1. orthorhombic InAl₂As₂Sb (Imm2, #44): DFT (r2SCAN) longest distance from In to its first shell of neighbours 2.768 Å
2. orthorhombic In₃Sn (Cmmm, #65), +1.5% biaxial strain in the (010) plane: DFT-PBE longest distance from In to its first shell of neighbours 3.661 Å, strain normal to the (010) plane -1.424 %
3. Sc2InN3 (Immm): DFT-PBEsol longest distance from In to its first shell of neighbours 2.330 Å
4. monoclinic Mg₃In₃Si₂ (Pm, #6), -2.4% biaxial strain in the (001) plane: DFT-PBE longest distance from In to its first shell of neighbours 3.616 Å, strain normal to the (001) plane 2.349 %
5. orthorhombic In₃Na₅O₄ (Pmm2, #25), +1% uniaxial strain along [010]: DFT (r2SCAN) longest distance from In to its first shell of neighbours 2.274 Å
6. monoclinic In₅Ga₃P₃Sb₅ (Pm, #6), +2.4% biaxial strain in the (100) plane: DFT (r2SCAN) longest distance from In to its first shell of neighbours 2.847 Å, strain normal to the (100) plane -2.064 %
7. orthorhombic CuIn₂ (Amm2, #38): DFT-PBEsol longest distance from In to its first shell of neighbours 3.300 Å
8. orthorhombic PdAu₂In₃ (Cmmm, #65), -3% biaxial strain in the (100) plane: DFT (r2SCAN) longest distance from In to its first shell of neighbours 3.299 Å, strain normal to the (100) plane 3.061 %
9. monoclinic In₈TeSSe₆ (Cm, #8), +1.6% biaxial strain in the (100) plane: r²SCAN+D3(BJ) longest distance from In to its first shell of neighbours 2.815 Å
10. monoclinic In₃GaP₂As₂ (Cm, #8), -1% uniaxial strain along [010]: DFT (r2SCAN) longest distance from In to its first shell of neighbours 2.644 Å, mean transverse strain 0.257 %
11. monoclinic YSc₄In₃N₈ (Pm, #6), -2% biaxial strain in the (001) plane: DFT-PBEsol longest distance from In to its first shell of neighbours 2.359 Å, strain normal to the (001) plane 1.091 %
12. monoclinic InGaAl₄N₆ (Cm, #8), -1.6% biaxial strain in the (100) plane: DFT-PBEsol longest distance from In to its first shell of neighbours 2.112 Å, strain normal to the (100) plane 1.276 %